Computed values

gaseous tris(dimethylamido)aluminium (Al(NMe2)3), N atom (bonded to 2 C and Al; one of 3 alike), isolated molecule
functional: RPBE ΔSCF on r²SCAN+rVV10 geometries
remark: its lab check passed, but lacked some of these elements
N 1s XPS binding energy on the vacuum scale with single-line experimental calibration: 403.37 eV
N 1s core-level shift with respect to N bound to 3 H atoms in gaseous NH₃: -2.15 eV

hydroxylated tetragonal SrTiO3(001), SrO-ended, with 3.3 OH that bridge two Sr and 3.3 lattice OH per nm², etch step HCl(g) → Cl (on 2 Sr) + H (on 1 OH) (HCl splitting its H-Cl bond, starting over Sr and O), 1.21 nm² cell
functional: RPBE//r²SCAN+rVV10
remark: not checked against measurements; the surface is metastable, as it has a lower form
ΔE from the separated reactants to the product: -1.33 eV
overall reaction energy of the same dissociative step from non-interacting reactants to the most stable final state found (which may not be bonded as written): -1.45 eV

gas-phase reaction MoO2I2 → MoOI2 + O
functional: ωB97M(2)//PBE0-D3(BJ)
remark: not checked against measurements
molar reaction enthalpy at 298 K: 605.9 kJ mol⁻¹

clean (100) surface of MgO, surface Mg atom (bonded to 5 O, and to N of the adsorbate; level with the adsorbate-free surface's top heavy atom) beside intact adsorbed trisilylamine, coverage 0.71 per nm²
functional: r²SCAN ΔSCF on r²SCAN+rVV10 geometries
remark: its lab check passed, but had no case like this; at best metastable, as a reacted form is lower
ΔBE(Mg 2p3/2) vs. the substrate peak: 0.62 eV
initial-state Mg 2p3/2 chemical shift referenced to the substrate signal: 0.53 eV
Mg 2p3/2 core-level shift from the substrate line (final-state part only): 0.09 eV